Calculated properties

formula  symmetry  system  theory  result
InAl2As3  P3m1  on the lattice of InAl2Sb3  DFT-PBEsol  shear modulus (VRH average) 25.40 GPa; E_Hill 51.82 GPa; C11 52.77 GPa; C12 2.01 GPa; C13 -1.21 GPa; C33 57.23 GPa
HfNbTi2O8  Pmmm  -  MACE-MPA-0 (machine-learned potential)  shear modulus (VRH average) 82.67 GPa; E_Hill 218.4 GPa; Poisson's ratio (Voigt–Reuss–Hill average) 0.321; longitudinal wave velocity of the polycrystalline aggregate 7.311 km/s; shear sound speed (polycrystalline) 3.753 km/s; θD^el 551.7 K
GaAlPBi  No. 25  -  DFT-PBE  shear modulus (VRH average) 29.33 GPa; E_Hill 74.39 GPa; Poisson's ratio (Voigt–Reuss–Hill average) 0.268; longitudinal wave velocity of the polycrystalline aggregate 4.195 km/s; shear sound speed (polycrystalline) 2.361 km/s; θD^el 262.1 K
AgCo3  No. 47  -  EAM (force field)  shear modulus (VRH average) 42.93 GPa; E_Hill 117.7 GPa; Poisson's ratio (Voigt–Reuss–Hill average) 0.370; longitudinal wave velocity of the polycrystalline aggregate 4.765 km/s; shear sound speed (polycrystalline) 2.161 km/s; θD^el 309.6 K
InSi2NbO8  No. 119  -  PET-MAD-S 1.6 (machine-learned potential)  shear modulus (VRH average) 97.44 GPa; E_Hill 255.3 GPa; C11 392.1 GPa; C12 81.00 GPa; C13 156.8 GPa; C33 473.7 GPa
Mg4ZrSnO8  F-43m  -  rigid-ion Morse (force field)  shear modulus (VRH average) 33.04 GPa; E_Hill 92.25 GPa; C11 155.9 GPa; C12 143.7 GPa; C44 83.21 GPa; Poisson's ratio (Voigt–Reuss–Hill average) 0.396
TaPt3  No. 221  -  MACE-MPA-0 (machine-learned potential)  shear modulus (VRH average) 67.97 GPa; E_Hill 186.5 GPa; C11 328.8 GPa; C12 200.1 GPa; C44 70.50 GPa; Poisson's ratio (Voigt–Reuss–Hill average) 0.372
Y2TaNbO8  No. 30  -  MACE-MPA-0 (machine-learned potential)  shear modulus (VRH average) 51.69 GPa; E_Hill 139.9 GPa; Poisson's ratio (Voigt–Reuss–Hill average) 0.353; longitudinal wave velocity of the polycrystalline aggregate 6.117 km/s; shear sound speed (polycrystalline) 2.913 km/s; θD^el 413.1 K